First-principles data

tetragonal ordered Mg0.5Zn0.5Se [P-4m2], point defect Er_{Mg}, an ordered alloy, with chemical potentials relative to the elements of 0 eV for Er and 0 eV for Mg
functional: r2SCAN+rVV10 with HSE06 band edges + a hydrogenic model with r2SCAN's band mass
remark: the guest's 4f shell is frozen; not checked against measurements
formation energy at the VBM for charge state 0: 0.57 eV

bare Cu(100) surface, ordered monolayer of the carboxylic acid C12H25NO2 (R-COOH → RCOO* + ½ H2, R = 11-aminoundecyl), 4.51 molecules per nm², 2 per cell
functional: optB88-vdW on rev-vdW-DF2 geometries
remark: not checked against measurements; noisy by about 0.05 eV
work function of the unfunctionalized surface: 4.85 eV

gaseous HfCl2(NH2)2, name: diamidodichlorohafnium
functional: binary-encounter-Bethe (BEB) theory on G0W0 levels//ωB97X-D3(BJ)
remark: not checked against measurements
12 eV total electron ionisation (EI) cross-section: 0.447 Å²
15 eV total electron ionisation (EI) cross-section: 2.82 Å²
20 eV total electron ionisation (EI) cross-section: 6.86 Å²
30 eV total electron ionisation (EI) cross-section: 12.1 Å²
50 eV total electron ionisation (EI) cross-section: 16.1 Å²
70 eV total electron ionisation (EI) cross-section: 16.9 Å²

self-trapped holes (a peroxide at charge +2) in amorphous In-Ga-Zn oxide (In:Ga:Zn = 4:2:3)
functional: HSE06
remark: a learned potential made the glass; not checked against measurements, and a related check on crystals missed
standard deviation of the (+2/0) charge transition level across sites at the top of the valence band: 0.17 eV
σ[ε(+2/0) − E_v] across sites at the VBM: 0.15 eV

isolated Hf adatom at the A-type step (square microfacet) of Al(111)
functional: r2SCAN+rVV10
remark: the adatom is metastable, as it's lower once it enters or rearranges the surface
step-foot site energy referenced to the terrace: -1.334 eV

tetragonal Ti2CN [I41/amd], Ti-vacancy-assisted migration of Ti-site Pt, an ordered alloy
functional: optB86b-vdW on r2SCAN geometries
remark: the same calculation in r2SCAN missed its lab check; diffusion in real samples may be far faster
equilibrium-vacancy diffusion activation energy with μ_Ti set to bulk Ti: 9.10 eV

amorphous Ga-Zn oxide (Ga:Zn = 5:1), Ga atom (bonded to 4 O at 1.83 to 1.88 Å), defect-free, quenched sample 3
functional: r2SCAN
remark: such values missed their lab check; a learned potential made the glass
NQCC C_Q for Ga-71: 11.7 MHz
asymmetry parameter of the nuclear quadrupole interaction: 0.44

amorphous In-Ga-O with In:Ga = 1:5, O atom (bonded to 3 Ga; 2.66 Å from the defect) at interstitial H (charge -1; as H on metal; nearest metals Ga at 1.5 Å, Ga at 3.0 Å, Ga at 3.0 Å, Ga at 3.2 Å and Ga at 3.3 Å)
functional: HSE06 on r2SCAN geometries
remark: such values missed their lab check; a learned potential made the glass; usually not the lowest form at this charge
NQCC C_Q for ¹⁷O: 7.33 MHz